Calculated properties

With hybrid DFT (HSE06), we obtain for hexagonal FePdS2 (P-6m2) (pressure: 8 GPa) (remark: doubtful) a magnetic moment per atom of 0.71 μB per atom.